{"compound": "Bi2Se2S", "space_group": "Pnma, No. 62", "method": "r²SCAN", "theoretical band gap [eV]": 1.45}
{"compound": "ScIn2AlO6", "space_group": "Cm", "method": "LDA", "mean distance from In to its 4 nearest neighbours [Å]": 2.080}
{"compound": "aluminum nitride", "system": "V_N^{0} center, 36-atom supercell", "measured": "undoped AlN (2H, P63mc): band gap 6.2 eV (300 K)", "method": "LDA", "remark": "doubtful: the moment doesn't fit the electron count, so bands are partly filled on this k-mesh", "theoretical widest gap near the Fermi level [eV]": 2.974, "theoretical gap between filled and empty levels [eV]": 0.000}
{"compound": "Sb2Te3", "system": "sheet", "method": "r²SCAN", "remark": "doubtful", "hole mass (harmonic mean over directions) [m_e]": 0.659}